the reaction CH2NH* → CHNH* + H* on Al/Cu-terminated η2-CuAl(001) (axes b < c < a) / harmonic transition-state theory on r2SCAN+rVV10//rev-vdW-DF2 (remark: the same calculation in rev-vdW-DF2 missed its lab check on barriers) / log10 of the forward rate constant in s⁻¹ (200 °C): 7.0 / log10 of the forward rate constant in s⁻¹ (300 °C): 8.1 / log10 of the forward rate constant in s⁻¹ (400 °C): 8.9 / log10 of the backward rate constant in s⁻¹ (300 °C, per site at unit coverages): 10.6 / log10 of the reaction probability per collision from the gas (300 °C): 0.0